We ran PBE on the (11-20) surface of trigonal Sn3CGe2 in P3m1 (4.1 Å film) and found that its computed lowest direct band-gap energy E_dir is 0.643 eV.

When β-silicon nitride is calculated with RPBE+D3(BJ), the computed lowest direct band-gap energy E_dir is 4.479 eV. Experiment gives Si3N4 (γ, spinel, Fd-3m) a band gap of 5.05 eV.

When the (110) surface of cubic hafnium silicate (HfSiO4) in F-43m (8.7 Å film) is calculated with PBE0@PBE, the computed lowest direct band-gap energy E_dir is 3.251 eV.

We ran PBE on the (010) surface of monoclinic Ge3Si2C in Cm (7.2 Å film) and found that its computed lowest direct band-gap energy E_dir is 0.384 eV.